DFT results

[r²SCAN+D3(BJ)] C4H6O4 in P21/c: energy of formation = -0.61 eV/atom